oxygen adsorbed on +2%-strained Pt(111) after dosing 1000 L O2 at 250 K was studied in the mean of r²SCAN and BEEF-vdW, where its adsorption energy of the last O atoms equals -1.24 eV and its mean O adsorption energy equals -1.24 eV.

oxygen adsorbed on +2%-strained Ru(0001) after dosing 30 L O2 at 200 K was studied in r²SCAN (VASP), where its adsorption energy of the last O atoms equals -2.15 eV and its mean O adsorption energy equals -2.66 eV.

Within BEEF-vdW (VASP), oxygen on Co(0001), after 30 L of O2 at 400 K is found to have an adsorption energy of the last O atoms of -2.04 eV and a mean O adsorption energy of -2.31 eV.

chemisorbed O on 1 ML Rh/Pt(111) after dosing 10 L of O2 at 450 K was studied in the mean of r²SCAN and BEEF-vdW, where its adsorption energy of the last O atoms equals -1.99 eV and its mean O adsorption energy equals -2.26 eV.

chemisorbed O on 1 ML Rh/Ru(0001) after dosing 30 L of O2 at 200 K was studied in BEEF-vdW (VASP), where its adsorption energy of the last O atoms equals -1.59 eV and its mean O adsorption energy equals -1.64 eV.

chemisorbed O on 1 ML Rh/Ir(111) after dosing 30 L of O2 at 200 K was studied in r²SCAN (VASP), where its adsorption energy of the last O atoms equals -1.69 eV and its mean O adsorption energy equals -1.91 eV.

Within the mean of r²SCAN and BEEF-vdW, O/Ni(111) after exposure to 30 L of O2 at 400 K (remark: a bulk oxide is more stable) is found to have an adsorption energy of the last O atoms of -1.17 eV and a mean O adsorption energy of -2.02 eV.

chemisorbed O on 1 ML Ru/Pt(111) after dosing 3 L of O2 at 350 K was studied in the mean of r²SCAN and BEEF-vdW, where its adsorption energy of the last O atoms equals -2.62 eV and its mean O adsorption energy equals -3.02 eV.

O/Ir(111) after exposure to 100 L of O2 at 300 K was studied in BEEF-vdW (VASP), where its adsorption energy of the last O atoms equals -0.62 eV and its mean O adsorption energy equals -1.26 eV.

Within the mean of r²SCAN and BEEF-vdW, chemisorbed O on 1 ML Ru/Re(0001) after dosing 3 L of O2 at 300 K (remark: a saddle wasn't confirmed) is found to have an adsorption energy of the last O atoms of -2.24 eV and a mean O adsorption energy of -2.56 eV.